Calculated properties

1. H₂O on O-precovered Ru(0001) (quarter monolayer, hcp hollows, 2×2 periodicity), coverage 0.99 per nm², intact: rev-vdW-DF2 shortest bond from adsorbate O to surface Ru 2.25 Å